According to r²SCAN+U+rVV10, Rb2CrCl3F in Immm has a Bader volume averaged over Rb sites of 26.4 Å3, a Bader volume averaged over Cr sites of 11.1 Å3, a Bader volume averaged over Cl sites of 31.5 Å3 and a Bader volume averaged over F sites of 15.1 Å3. According to r²SCAN, trigonal NaNiIO6 in P312, No. 149 has a Bader volume averaged over Na sites of 8.6 Å3, a Bader volume averaged over Ni sites of 6.6 Å3, a Bader volume averaged over I sites of 8.6 Å3 and a Bader volume averaged over O sites of 14.3 Å3. At the r²SCAN level, rhombohedral Sc3FeCo8 in R3m, No. 160 shows a Bader volume averaged over Sc sites of 10.4 Å3, a Bader volume averaged over Fe sites of 13.8 Å3 and a Bader volume averaged over Co sites of 14.1 Å3. At the r²SCAN level, BiOF in P21/c shows a Bader volume averaged over Bi sites of 19.0 Å3, a Bader volume averaged over O sites of 16.5 Å3 and a Bader volume averaged over F sites of 14.8 Å3. According to r²SCAN, NaTiSe4 in P21/c has a Bader volume averaged over Na sites of 10.5 Å3, a Bader volume averaged over Ti sites of 9.7 Å3 and a Bader volume averaged over Se sites of 32.2 Å3. According to r²SCAN, monoclinic Ba4Cu11Te8S2 in Pm, No. 6 has a Bader volume averaged over Ba sites of 26.9 Å3, a Bader volume averaged over Cu sites of 13.9 Å3, a Bader volume averaged over Te sites of 34.4 Å3 and a Bader volume averaged over S sites of 28.3 Å3. According to r²SCAN+U, UNb2O6 in C2/m has a Bader volume averaged over U sites of 17.3 Å3, a Bader volume averaged over Nb sites of 10.1 Å3 and a Bader volume averaged over O sites of 13.6 Å3. At the r²SCAN level, WMo3 in R-3m shows a Bader volume averaged over W sites of 16.8 Å3 and a Bader volume averaged over Mo sites of 15.4 Å3.